Computed values

With LDA, we obtain for titanium incorporated on the indium sublattice (next to 2 As and 2 P) in Ga4In2PAs5 (space group Pm) (1/4 substitution) a total spin magnetic moment of the cell of 0.925 Bohr magnetons and a largest local magnetic moment (spin contribution) of 0.735 Bohr magnetons.
Calculations on Co4Fe3MnP4 (space group Pm) with PBE yield a net spin moment of 0.74 μ_B/atom.
With PET-OMAD-S (machine-learned potential), we obtain for a neutral selenium self-interstitial in Nb2Se3 (space group P-1) (Se-rich case, periodic cell with 30 atoms) a formation energy of 2.86 eV.
With r2SCAN, we obtain for a (10-10)-oriented film of ZrN (zirconium mononitride) (ca. 11 Å thick) a D(E) averaged from about 0.2 eV below to about 0.2 eV above EF of 0.333 states/eV per atom.
Calculations on MgZnO2 (space group P-4m2) with PET-OMat-S (machine-learned potential) yield a G_Hill of 45.61 GPa, a polycrystalline Young's modulus (Hill) of 121.5 GPa and a mixing energy relative to ZnO and MgO in the F-43m structure of -11.71 meV/atom.
With r2SCAN, we obtain for CuMgO3 (space group R-3) a net spin moment of 0.20 μ_B/atom.
Calculations on a (010)-oriented film of InScYN3 (film thickness ~7 Å, plane indexed on the ordered lattice) with HSE06 yield an E_vac − E_CBM of 2.18 eV.
With r2SCAN, we obtain for NbMo3S8 (space group Pmm2) a D(E) averaged from about 0.4 eV below to about 0.4 eV above EF of 0.223 states/eV per atom.